LAK on r2SCAN geometries gives an O atom (bonded to 1 Ga and 2 Zn at 1.83 to 1.98 Å) in amorphous In-Ga-Zn oxide (In:Ga:Zn = 1:1:4) (defect-free, quenched sample 6) (remark: such values missed their lab check; a learned potential made the glass) a ¹⁷O quadrupolar coupling constant C_Q of 4.40 MHz.
DD-PBE0 on HSE06 geometries predicts that a vanadium-for-B substitution in BN (F-43m) (charge +1, spin 1/2, about D2d symmetry, nucleus: B with 4 N at 1.56 to 1.57 Å, 3.62 Å from the atom with the most spin, mean of 2 alike) has an isotropic component of the boron-11 hyperfine interaction of 0.03 MHz, a ¹¹B anisotropic hyperfine constant b (A∥ = a + 2b) of 0.54 MHz, a ¹¹B nuclear quadrupole coupling eQV_zz/h of -0.13 MHz and a site spin magnetisation (Voronoi-cell integration) of 0.000 electrons.